First-principles data

## ZnBe4O5 (I-4)
r2SCANh results
volume: 8 Å³ per atom